First-principles data

At the DFT-r2SCAN level, Ba3PbO4 (space group C2/m) shows a 2p-projected electron count per O site in the occupied bands of 5.2 and a centroid of the occupied O 2p PDOS (E_VBM = 0) of -1.85 eV.

At the r²SCAN+rVV10 level, SrPt2Bi2 (space group P21/m) shows a real relative permittivity (n² − k²) at 633 nm of -1.9 and an optical dielectric constant (imaginary part, 633 nm) of 12.

According to DFT-r2SCAN, Ca2BiZnO5 (space group Cmc21) has an average electron effective mass of 1.50 m_e.

At the DFT-r2SCAN level, Sc8Ag2Zn (space group C2/m) shows an interband ε_2 at 3 eV of 10 and an interband ε_2 at 5 eV of 4.1.

According to DFT-r2SCAN, V4MoFe (space group P4/mmm) has an average Bader volume of V of 11.8 Å³, an average Bader volume of Mo of 17.6 Å³ and an average Bader volume of Fe of 15.2 Å³.

According to DFT-HSE06, CsScNpS5 (space group Cmcm) has a calculated bandgap energy of 1.65 eV.

At the DFT-r2SCAN level, Nb6MoNi (space group I4/mmm) shows a perceptual lightness L* of 85, a color coordinate a* of 0.00, a b* value of 5 and a CIELAB chroma C* of 5.

At the r²SCAN+U level, Ba3TiMo2O9 (space group C2) shows a mean atomic volume of 13.3 A^3/atom.